DFT results

According to MACE-MPA-0 (machine-learned potential), Y4In3GaAl8 (I4/mmm) has a V/N of 20.8 A^3/atom.
At the optB88-vdW level, TaHf2S4Te2 (Cm) shows a V/N of 24.3 A^3/atom.